Simulation summary

Calculations on Sn4Os3O14 (Pmn21, orthorhombic) with r2SCAN meta-GGA yield a shear modulus of elasticity of 103 GPa and a Young's modulus of 271 GPa.

With r2SCAN meta-GGA, we obtain for ordered MgSe0.5S0.5 (Pnma, orthorhombic) a shear modulus of elasticity of 17 GPa and a Young's modulus of 46 GPa.

Calculations on GaTi8N4 (I4/m, tetragonal) with r2SCAN meta-GGA yield a shear modulus of elasticity of 74 GPa and a Young's modulus of 196 GPa.

With r2SCAN meta-GGA, we obtain for cuprospinel (CuFe2O4) a shear modulus of elasticity of 46 GPa and a Young's modulus of 126 GPa. In the lab, CuFe2O4 (phase not stated) shows a Young's modulus of 150 GPa (298 K, approximate).

Calculations on Mn3FeCo4Sb2 (I4/mmm, tetragonal) with r2SCAN meta-GGA yield a shear modulus of elasticity of 55 GPa and a Young's modulus of 143 GPa.

Calculations on GaTiO3 (C2/m) with r2SCAN meta-GGA yield a shear modulus of elasticity of 67 GPa and a Young's modulus of 177 GPa.

Calculations on KCuGeS3 (P2221, orthorhombic) with r2SCAN meta-GGA yield a shear modulus of elasticity of 26 GPa and a Young's modulus of 67 GPa.

With r2SCAN meta-GGA, we obtain for half-Heusler ScNiSb (F-43m) a shear modulus of elasticity of 74 GPa and a Young's modulus of 183 GPa.

Calculations on Sc2N (I4/m, tetragonal) with r2SCAN meta-GGA yield a shear modulus of elasticity of 53 GPa and a Young's modulus of 132 GPa.

With r2SCAN meta-GGA, we obtain for Cu2ZnGeSe2S2 (Pmn21, orthorhombic) a shear modulus of elasticity of 33 GPa and a Young's modulus of 87 GPa.

Calculations on InGaO3 (Pnma, orthorhombic) with DFT-LDA yield a shear modulus of elasticity of 87 GPa and a Young's modulus of 230 GPa.

With r²SCAN+rVV10, we obtain for Sr2Bi2HfTa2O12 (Pc, monoclinic) a shear modulus of elasticity of 76 GPa and a Young's modulus of 181 GPa.

With r²SCAN+rVV10, we obtain for Ca3MgSe4 (Cmmm, orthorhombic) a shear modulus of elasticity of 38 GPa and a Young's modulus of 92 GPa.

With r2SCAN meta-GGA, we obtain for Y3Cu4Si4 (Immm, orthorhombic) a shear modulus of elasticity of 82 GPa and a Young's modulus of 198 GPa.

Calculations on Ba4Zn4Ge19 (R3c, rhombohedral) with r2SCAN meta-GGA yield a shear modulus of elasticity of 42 GPa and a Young's modulus of 103 GPa. In the lab, Ba4Zn4Ge19 (Pm-3n) shows a Young's modulus of 100 GPa (298 K, resonant ultrasound spectroscopy).

With r2SCAN meta-GGA, we obtain for CaCrB4 (Cmmm, orthorhombic) a shear modulus of elasticity of 172 GPa and a Young's modulus of 382 GPa.

Calculations on Ba2RhH2 (I4/mmm) with r²SCAN+rVV10 yield a shear modulus of elasticity of 8 GPa and a Young's modulus of 21 GPa.

With r2SCAN meta-GGA, we obtain for PbPtTeO6 (P-31c, trigonal) a shear modulus of elasticity of 46 GPa and a Young's modulus of 121 GPa.

Calculations on Zr3Cd2B4 (P-3m1, trigonal) with r²SCAN+rVV10 yield a shear modulus of elasticity of 75 GPa and a Young's modulus of 191 GPa.

With r2SCAN meta-GGA, we obtain for KIr3O6 (Cmcm, orthorhombic) a shear modulus of elasticity of 29 GPa and a Young's modulus of 76 GPa.

With r²SCAN+rVV10, we obtain for Pd5InAl2 (Pbam) a shear modulus of elasticity of 51 GPa and a Young's modulus of 138 GPa.

With r2SCAN meta-GGA, we obtain for CdZnTe2 (I-42d) a shear modulus of elasticity of 19 GPa and a Young's modulus of 50 GPa.

With r2SCAN meta-GGA, we obtain for W2RuN (P-6m2) a shear modulus of elasticity of 187 GPa and a Young's modulus of 480 GPa.

With r2SCAN meta-GGA, we obtain for ThTiN2 (Pmmn, orthorhombic) a shear modulus of elasticity of 122 GPa and a Young's modulus of 308 GPa.